compound  system  functional  remark  result
Pt(111), with a quarter layer of O in fcc hollows (2×2)  C atom (in C9H9O3Ru; bonded to O and Ru, and to Pt of the surface; C-O 1.17 Å, C-Ru 2.18 Å, C-surface Pt 2.02 Å) of the adsorbed product of the step Ru(dmbd)(CO)3 → C9H9O3Ru* + H* (Ru(dmbd)(CO)3 dissociates at a C-H bond of one of the diene's methyls; dmbd = 2,3-dimethylbutadiene), coverage 0.94 per nm²  PBEsol ΔSCF on r²SCAN+rVV10 geometries  its lab check passed, but had no case like this; the program warned about the relaxation's electronic state; the product may have lower forms  C 1s BE (vs. E_F, one-point calibration to experiment) 285.64 eV
(001)-oriented monoclinic HfO2 after surface hydroxylation (7.6 × 10¹⁴ OH/cm² in bridging sites)  C atom (in C2H5Zn; bonded to 2 H, C and Zn) of the adsorbed product of the step O-H* + ZnEt2 → O-ZnEt* + C2H6, coverage = 0.95/nm2  r²SCAN ΔSCF on r²SCAN+rVV10 geometries  its lab check passed, but had no case like this; the product may have lower forms  C 1s binding energy (referenced to the vacuum level of the adsorbate-free surface, calibrated to one measured line) 288.43 eV
hydroxylated α-Al2O3(0001) slab carrying 15.3 bridging OH groups per square nanometer of surface  C atom (in C10H14IrO4; bonded to 3 H and C; C-C 1.50 Å; one of 2 alike) of the adsorbed product of the step O-H* + Ir(acac)3 → O-Ir(acac)2* + Hacac, coverage = 0.73/nm2  r²SCAN ΔSCF on r²SCAN+rVV10 geometries  its lab check passed, but had no case like this; the product may have lower forms  C 1s binding energy (referenced to the vacuum level of the adsorbate-free surface, calibrated to one measured line) 289.45 eV
Ir(111)-(2×2) with 0.25 ML of O in fcc sites  C atom (in C3CoNO4; bonded to O and Co, and to Ir of the surface) of reacted Co(CO)3(NO) (split into C2CoNO3 (on Ir) and CO (on Ir and O)), coverage = 0.98/nm2  r²SCAN ΔSCF on r²SCAN+rVV10 geometries  its lab check passed, but had no case like this; other products may be lower  C 1s BE (vs. E_F, one-point calibration to experiment) 285.62 eV
clean diamond C(100)(2×1), symmetric-dimer reconstruction  surface C atom (bonded to H and 3 C; 0.1 Å above the adsorbate-free surface's top heavy atom) beside reacted MeOH (split into CH3O (on C) and H (on C)), coverage = 0.99/nm2  r²SCAN ΔSCF on r²SCAN+rVV10 geometries  other products may be lower  C 1s binding energy (referenced to the vacuum level of the adsorbate-free surface, calibrated to one measured line) 290.47 eV; C 1s BE shift from the substrate signal -0.48 eV; C 1s CLS in the initial-state approximation, relative to the substrate peak -0.65 eV; final-state contribution to the C 1s core-level shift relative to the substrate peak 0.17 eV
OH- and H-passivated Si(100)-2×1 (one of each per dimer, OH lining one side of the row and H the other)  C atom (in a molecule with no bond to the surface; bonded to 2 H and 2 C; one of 2 alike) of intact adsorbed BuNH2, coverage = 0.85/nm2  HSE06 ΔSCF on r²SCAN+rVV10 geometries  the surface is metastable, as it has a lower form  C 1s binding energy (referenced to the vacuum level of the adsorbate-free surface, calibrated to one measured line) 289.54 eV
(010) β-Ga2O3 hydroxylated to 5.8 bridging and 5.8 terminal OH/nm²  C atom (in C4H10GaO3; bonded to 3 H and C) of the adsorbed product of the step O-GaEt2* + O3 → O-GaEt(CH2CH2-OOOH)* (earlier: GaEt3 binds at O-H and loses Et as C2H6), coverage = 0.73/nm2  r²SCAN ΔSCF on r²SCAN+rVV10 geometries  its lab check passed, but had no case like this; the product may have lower forms  C 1s binding energy (referenced to the vacuum level of the adsorbate-free surface, calibrated to one measured line) 289.59 eV
bare Mo(110)  C atom (bonded to 2 H, N and C; one of 4 alike) of intact adsorbed Hf(NEtMe)4, coverage 0.65 per nm²  PBEsol ΔSCF on r²SCAN+rVV10 geometries  its lab check passed, but had no case like this  C 1s BE (vs. E_F, one-point calibration to experiment) 285.56 eV
amorphous SiO2 surface at a coverage of 4.1 F atoms per nm²  C atom (bonded to 2 H, C and P) of intact adsorbed BuPO3H2, coverage = 0.69/nm2  HSE06 ΔSCF on r²SCAN+rVV10 geometries  its lab check passed, but had no case like this; one small patch, and a learned potential made the glass; the surface is metastable, as it has a lower form  C 1s binding energy (referenced to the vacuum level of the adsorbate-free surface, calibrated to one measured line) 291.85 eV
Si0.5Ge0.5(100)-p(2×2) (clean, asymmetric-dimer model)  C atom (bonded to 3 H and Al; one of 2 alike) of intact adsorbed AlMe2Cl, coverage = 0.82/nm2  PBEsol ΔSCF on r²SCAN+rVV10 geometries  its lab check passed, but had no case like this; one random arrangement of the alloy; at best metastable, as a reacted form is lower  C 1s binding energy (referenced to the vacuum level of the adsorbate-free surface, calibrated to one measured line) 288.36 eV
adsorbate-free Rh(111)  C atom (in C2H6Si; bonded to 3 H and Si; one of 2 alike) of the adsorbed product of the step SiMe3* → SiMe2* + Me* (earlier: SiMe3(NMe2) dissociates at its bond to NMe2), coverage = 1.01/nm2  r²SCAN ΔSCF on r²SCAN+rVV10 geometries  its lab check passed, but had no case like this; the product may have lower forms  C 1s BE (vs. E_F, one-point calibration to experiment) 283.58 eV
bare C54-TiSi2(001)  C atom (bonded to 3 H and N; C-N 1.46 Å; one of 5 alike) of intact adsorbed SiH(NMe2)3, coverage 0.64 per nm²  PBEsol ΔSCF on r²SCAN+rVV10 geometries  its lab check passed, but had no case like this; the thin slab distorts; the surface is metastable, as it has a lower form; the hole is probably overscreened in this small cell  C 1s BE (vs. E_F, one-point calibration to experiment) 286.34 eV
bare Ge(100), with buckled dimers (p(2×2))  C atom (bonded to 3 H and C; one of 2 alike) of intact adsorbed Ru(EtCp)2, coverage 0.78 per nm²  HSE06 ΔSCF on r²SCAN+rVV10 geometries  its lab check passed, but had no case like this; partly dissociated, with a bond stretched by over 18%  C 1s binding energy (referenced to the vacuum level of the adsorbate-free surface, calibrated to one measured line) 289.95 eV
β-Si3N4 (10-10) with surface densities of 4.5 nm⁻² for NH2 and 4.5 nm⁻² for NH  C atom (bonded to 3 H and Al; C-Al 1.98 Å) of intact adsorbed AlMe2Cl, coverage = 0.76/nm2  PBEsol ΔSCF on r²SCAN+rVV10 geometries  its lab check passed, but had no case like this  C 1s binding energy (referenced to the vacuum level of the adsorbate-free surface, calibrated to one measured line) 287.84 eV
adsorbate-free Ru(0001)  C atom (bonded to H, 2 C and Co; C-C 1.46 Å, C-Co 2.11 Å) of intact adsorbed CoCp2, coverage = 0.99/nm2  r²SCAN ΔSCF on r²SCAN+rVV10 geometries  its lab check passed, but had no case like this; may be in another magnetic state  C 1s BE (vs. E_F, one-point calibration to experiment) 284.76 eV
clean m-ZrO2(-111)  C atom (bonded to 3 H and N; C-N 1.43 Å) of intact adsorbed Ta(NMe2)5, coverage = 0.75/nm2  PBEsol ΔSCF on r²SCAN+rVV10 geometries  its lab check passed, but had no case like this; partly dissociated, with a bond stretched by over 18%  C 1s binding energy (referenced to the vacuum level of the adsorbate-free surface, calibrated to one measured line) 290.67 eV